Simulation summary

copper dialuminide (CuAl2) (space group I4/mcm), S at a vacancy of Al near Al on Cu's site | RPBE (remark: not checked against measurements) | formation energy relative to that of S on Cu's site: -0.40 eV
amorphous In-Ga-Zn oxide (In:Ga:Zn = 2:1:3), O atom (of a hydroxyl; neighbours Zn at 1.93 Å (which has 5 O), In at 2.10 Å (6 O); H at 0.973 Å; 0.97 Å from the defect) at interstitial H (charge +1; as a hydroxyl; nearest metals Zn at 2.6 Å, Ga at 2.8 Å, In at 2.8 Å, In at 2.8 Å and Ga at 2.9 Å) | r2SCAN with half a core hole (remark: such values missed their lab check; a learned potential made the glass; includes a lasting rearrangement of the glass) | O K-edge onset energy relative to that of the same atom in the defect-free cell: 1.07 eV | O K-edge XANES centroid shift (same atom, with defect minus without): 1.27 eV
wolfram (W) (space group Im-3m), ordered alloy with copper at a site fraction x = 1/16 on the tungsten sublattice, charge-neutral W15Cu cell with Pm-3m symmetry, uniaxial tensile loading along [100], all other stress components relaxed to zero | r²SCAN | true stress at 13.8% tensile strain: 25.4 GPa | true stress at 15% tensile strain: 25.3 GPa | true stress at 16.2% tensile strain: 24.8 GPa | true stress at 17.5% tensile strain: 23.8 GPa
diffusion of the O vacancy along the Σ3 (112)[1-10] symmetric tilt grain boundary in rock-salt MgO, charge +2 | r²SCAN (remark: this method missed its lab check; no finite-size charge correction) | migration activation energy E_a,m parallel to [1-10]: 1.49 eV | migration activation energy E_a,m parallel to [11-1]: 1.51 eV | lowest-direction migration energy relative to bulk: -0.74 eV
baddeleyite (zirconium oxide), Al_Zr-N_O pair, charge state +3, 3-fold coordinated O site, C1 symmetry | HSE06 at r2SCAN's lattice | d_min(N–O) at the defect (72-atom host supercell, 1 k-point): 1.290 Å | mean bond length d_Al–O from the defect Al to its 3 nearest O atoms (72-atom host supercell, 1×1×1 k-mesh): 1.846 Å
the aqueous cleavage of the Si-N bond of Si(NH2)2(OH)-NHSiH3 (a cluster model of silicon nitride) by H3PO4, 3 further explicit waters, etchant at 1 mol/L, associative path | ωB97M-V/SMD//B3LYP-D4 (remark: this method missed its lab check) | relative electronic energy of TS2 (2 H transfers, separated reactants as zero): -104.8 kJ mol⁻¹ | electronic energy of the adduct intermediate IM2 with respect to the separated reactants: -148.0 kJ mol⁻¹ | third-transition-state electronic energy ΔE measured from the isolated reactants (Si–O bond making): -105.3 kJ mol⁻¹
reaction Ru(Me-amd)2(CO)2* → Ru(Me-amd)2(CO)* + CO* on Ru(10-15) precovered with 5.9 NH per nm², 1.69 nm² cell, Me-amd: N,N'-dimethylacetamidinate | rev-vdW-DF2 (remark: this method missed its lab check on clean surfaces' barriers; the layer rearranges into a higher form than its reference, and a lower one may exist; the search may have missed a lower arrangement of the layer; any barrier to entering the layer is left out) | energy of the activated complex relative to the reactant in the gas phase: -2.55 eV
La2O3 (amorphous), reaction La-O + H2O → La-OH + H-O of one molecule with one La-O bond, at the TS, representative 2.34 Å La–O bond, attacked La with 7 O neighbours, leaving O with 4 La neighbours at 96°, 102°, 102° to the bond | r2SCAN+rVV10 (remark: a learned potential made the glass; other bonds change too; the attacked bond doesn't fully break) | La–O distance (attacked atom to leaving atom): 2.44 Å | distance between the attacked La and the O of the molecule: 2.94 Å | O(molecule)–H(transferred) distance: 1.31 Å | leaving O–transferred H separation: 1.08 Å
4H-carborundum (space group P63mc), Au_Si, 4H polytype, charge -3, on the Si site with 4 C at 1.89 to 1.90 Å, atom: Si with 4 C at 1.79 to 1.91 Å, 3.1 Å from the defect | PBEsol ΔSCF on r2SCAN geometries (remark: such values missed their lab check; the frozen core may make Si's shifts 10 to 20% too large) | Si 2p core-level shift relative to the same site in the perfect crystal: -1.41 eV | Si 2p core-level binding energy shift relative to the average over Si sites in the perfect crystal: -1.39 eV
wurtzite Ga0.67Sc0.33N(0001) sandwiched between short-circuited Zr-terminated ZrB2(0001) electrodes, N = 8 cation planes, zigzag-chain ordering of the minority cation, ZrB2 (AlB2 type) strained to the film, monodomain | RPBE on r2SCAN+rVV10 geometries (remark: the same calculation in r2SCAN+rVV10 missed its lab check; an interface reacted; carriers spilled into the film in r2SCAN+rVV10, so barriers and fields reflect a pinned band edge, not the interface; includes any change in the interface's bonding) | electron barrier change ΔΦ_n upon polarization switching (away from the electrode minus toward it): -1.77 eV
wurtzite aluminium nitride (space group P63mc), Hf_Al-Mg_Al pair, most favourable atomic arrangement for each defect charge | HSE06 (remark: its two charges lie on unlike sites or axes; not checked against measurements) | CTL (+1/0) referenced to the valence band edge, cell volume changed hydrostatically by -1.5%: 0.217 eV | CTL (+1/0) referenced to the valence band edge, cell volume changed hydrostatically by +1.5%: 0.254 eV | ε(+1/0) − E_VBM at -2% biaxial (001) strain: 0.329 eV | ε(+1/0) − E_VBM at +2% biaxial (001) strain: 0.126 eV | ε(+1/0) − E_VBM for the lowest-energy orientation under [100] uniaxial stress at -1% strain: 0.255 eV | ε(+1/0) − E_VBM for the lowest-energy orientation under [100] uniaxial stress at +1% strain: 0.208 eV
short-circuited W(110)/Hf0.5Zr0.5O2(001)/W(110) capacitor with a polar Pca2_1 film, 8-cation-plane film, ordered cation arrangement, bcc W electrodes strained in-plane to match the film, sharp interfaces, single domain, P referenced to the cubic fluorite phase and pointing up, O interstitial between cation planes 2 and 3 counted from the bottom, 1 per 79 Å², charge-neutral supercell | r2SCAN+rVV10 (remark: not checked against measurements; the added atom left the layer that it was put in) | shortest relaxed distance from the inserted O to a Zr: 2.07 Å | distance from the added O to the nearest O (after relaxation): 2.25 Å | shortest relaxed distance from the inserted O to a Hf: 2.04 Å
amorphous In-Ga oxide (In:Ga = 1:5), O atom (neighbours Ga at 1.78 Å (which has 4 O), Ga at 1.86 Å (5 O); 2.41 Å from the defect) at an O vacancy (charge +2; the missing O was bonded to 3 Ga; nearest metals Ga at 1.9 Å, Ga at 2.2 Å, Ga at 2.8 Å, Ga at 3.0 Å and Ga at 3.3 Å), 1 eV broadening, energy scale calibrated to ZnO's measured peak | LAK with a full core hole on r2SCAN geometries (remark: such values missed their lab check; a learned potential made the glass; includes a lasting rearrangement of the glass) | X-ray absorption onset E_onset at the O K edge (0.25 Mb criterion): 531.85 eV | center of gravity of the O K-edge absorption from 528 to 548 eV: 538.20 eV | position of the 1st of 4 absorption peaks at the O K edge: 534.1 eV | hν at the 2nd of 4 O K-edge absorption maxima: 537.4 eV | photon energy at the 3rd of 4 O K-edge absorption maxima: 541.4 eV | oxygen K-edge absorption peak energy (4th of 4 peaks): 543.7 eV
bilayer of PtSSe (Se-Pt-S from the bottom) on H-MoTe2 in AbA CaB stacking, sites labeled bottom to top, uppercase for anions and lowercase for cations, strained to the same lattice parameter | optB86b-vdW (remark: not checked against measurements) | VBM energy with the top-side vacuum level set to zero: -5.911 eV | E_C − E_vac,top: -5.046 eV
LaF3 (0001), reaction La(dmae)2* + F* → La vacancy + LaF(dmae)2(g) (dmae = 2-dimethylaminoethoxide) at a top La atom (originally bonded to 9 F), surface area of 1.33 nm² per cell | rev-vdW-DF2//r2SCAN+rVV10 (remark: not checked against measurements; a state may be metastable; crowded by its periodic images) | etch product desorption energy: 5.76 eV
perovskite PbTiO3, (111) film at 0% biaxial strain, space group Cm, pseudocubic axes a ≤ b ≤ c, single domain at 0 K and fixed strain | GGA-PBEsol (remark: the same calculation in r2SCAN+rVV10 missed its lab check; the cell is polar, so this may be a frozen ferroelectric's response; r2SCAN+rVV10 missed a lab check of how strain shifts anatase's soft mode) | out-of-plane induced polarization at 1 MV/cm (softer sense): 22.96 μC/cm2 | energy stored per unit volume at a through-thickness field of 1 MV/cm of the softer polarity: 11.50 J/cm³
α-cristobalite SiO2(101) with 4.9 single silanols per nm², band of the O-H stretch of hydrogen-bonded OH bonded to Si (one mode per cell) at the reacting site after the step O-HfCl3* + H2S → O-HfCl2(SH)* + HCl (earlier: HfCl4 binds at O-H and loses Cl as HCl), 1.6 nm² cell | GGA-PBEsol (remark: not checked against measurements; the product may have lower forms) | per-cell infrared absorption intensity for light polarized normal to the surface: 260 km/mol
rupture of the Si-O bond of Si(OH)2-O in cyclic Si(OH)2O(SiH2O)3 by H2PO4⁻ in water, Si(OH)2O(SiH2O)3 serving as a cluster model of SiO2, associative pathway, 3 additional explicit waters, etchant concentration 1 mol/L | PBE0-D3(BJ)/SMD//B3LYP-D4 (remark: this method missed its lab check) | ΔG_RC relative to isolated reactants (T = 25 °C): 2.6 kJ mol⁻¹ | ΔG of TS1 for Si-O bond formation at 25 °C with respect to the separate reactants: 48.8 kJ mol⁻¹ | ΔG of the first intermediate (adduct) vs. separated reactants at 25 °C: 40.8 kJ mol⁻¹ | ΔG(separated reactants → TS2) at 25 °C (H transfer): 67.2 kJ mol⁻¹ | Gibbs free energy of the second intermediate (adduct) relative to the separated reactants at 25 °C: 67.6 kJ mol⁻¹ | Gibbs free energy change from the separated reactants to the product complex at 25 °C: 1.0 kJ mol⁻¹
δ-ZnCl2(100), reaction Zn(Me2amd)2* → Zn vacancy + Zn(Me2amd)2(g) (Me2amd = N,N'-dimethylacetamidinate) at a top Zn atom (originally bonded to 4 Cl), 1.82 nm² cell | ωB97M-V//r2SCAN+rVV10 (remark: not checked against measurements; a state may be metastable) | etch product desorption energy: 2.82 eV
clean Si(001)-2×1, band of the bend of GeH bonded to three Si (2 modes per cell) at the reacting site after the step H2O(g) → OH* + H* (at neighbouring atoms of two dimers in one row (bare Ge and bare Ge)), 2.4 nm² cell | r2SCAN+rVV10 (remark: the product may have lower forms) | minimum harmonic wavenumber among the band's modes: 547 cm⁻¹ | highest harmonic frequency in the band: 563 cm⁻¹
rhombohedral lanthanum aluminum oxide, Co_Al, most favourable atomic arrangement for each defect charge | DD-r2SCAN (remark: not checked against measurements) | (0/−) acceptor level above the valence band: 3.02 eV
molybdenum monophosphide (MoP) (space group P-6m2), Y_Mo | optB86b-vdW on r2SCAN geometries (remark: not checked against measurements) | Y impurity formation energy, referenced to bulk Y and bulk Mo: 0.35 eV
short-circuited Au/PbTiO3/Au heterostructure (tetragonal P4mm film, all layers (001)-oriented), 16 cation planes thick, ending in TiO2 below and PbO above, fcc Au strained to fit the film, abrupt single-domain model | r2SCAN+rVV10 (remark: not checked against measurements) | second in-plane principal strain ε_2 of the electrode lattice-matched to the film (tension positive): -5.7 % | higher principal misfit strain in the electrode fitted to the film (+ tensile, − compressive): -5.7 %
θ-aluminium oxide, Si_Al-Si_Al pair, charge +1, spin 1/2, on the Al site with 4 O at a mean 1.77 Å and the Al site with 4 O at a mean 1.77 Å, about Cs symmetry, nucleus: Si with 4 O at 1.67 to 1.73 Å, part of the defect and with the most spin, mean of 2 alike | HSE06 (remark: this charge is never the stable one; the isotropic part lacks core polarization) | ²⁹Si a_iso: -303 MHz | silicon-29 dipolar hyperfine coupling constant (A∥ − A_iso)/2: -25.9 MHz